DFT results

1. wurtzite Al0.75Sc0.25N with Hf on 6.25% of the cation sites and compensating vacancies on 2.08% of the cation sites, (0001) film at +2% biaxial strain, one quasi-random Al32Sc12Hf3N48 cell: r²SCAN+rVV10 calculated density 3.896 g/cm^3, effective polar phonon frequency normal to the c axis 589 1/cm, effective polar phonon frequency along the c axis 423 1/cm